{"formula": "Bi1 Sb1", "sg": "Imm2", "xc": "r²SCAN+D4", "volume [A^3/atom]": 33.2}